Calculated properties

* (111)-oriented Si slab with each top Si atom singly terminated by H, recoil ejection of SiH from the surface, surface-normal impulse toward the vacuum on all of SiH, linked to the slab by 3 Si–Si bonds, its Si located 1.50 Å below the uppermost atom, 1.15 nm² cell at 0 K: DFT (r2SCAN) (remark: Bader's method divides the host's own bonds unreliably) Bader charge of the kicked Si (before the kick) 0.66 e, mean Bader charge of the Si bonded to it (before the kick) -0.03 e
* amorphous InGaZnO<sub>4</sub> generated with a cooling rate of 270 K/ps, Zn atom (bonded to 3 O; 2.86 Å from the defect) at interstitial H (charge -1; as H on metal; nearest metals In at 1.9 Å, In at 1.9 Å, Zn at 2.9 Å, Ga at 3.1 Å and Zn at 3.7 Å): LAK on r²SCAN geometries (remark: such values missed their lab check; a learned potential made the glass; usually not the lowest form at this charge) quadrupole coupling C_Q of ⁶⁷Zn 48.4 MHz
* gas-phase dissociative electron attachment e⁻ + Cu(acac)(OH2) → Cu(OH2)⁻ (as loosely held pieces) + acac, acac: acetylacetonato: ωB97M-V//ωB97X-D3(BJ) (remark: not checked against measurements) thermochemical threshold energy at 0 K 2.57 eV
* reaction Ti(CH3CH(CH3)O)2(NH3)* → Ti(CH3CH(CH3)O)2(NH2)* + H* on N/Ti-terminated TiN(100): optB88-vdW//rev-vdW-DF2 (remark: the same calculation in rev-vdW-DF2 missed its lab check; the barrier may be too low, as DFT didn't follow the whole path) activation barrier from the adsorbed reactant 0.45 eV